Q: What does r2SCAN give for YMoN3 (#40)?
A: The vibrational free energy (50 K) is 71 meV/atom, the vibrational free energy (100 K) is 70 meV/atom, the vibrational free energy (200 K) is 61 meV/atom, the vibrational free energy (298 K) is 44 meV/atom, the vibrational free energy (600 K) is -41 meV/atom and the vibrational free energy (1000 K) is -209 meV/atom.

Q: What does r2SCAN give for CuSn(PO4)2 (P21/m) (remark: without LO-TO splitting)?
A: The top optical phonon is 1221 cm⁻¹.